monoclinic SnGeSe4 (space group C2/m), +0.75% (100) biaxial strain by optB88-vdW → energy relative to the unstrained cell 0.884 meV/atom, mean in-plane stress, positive in tension 0.726 GPa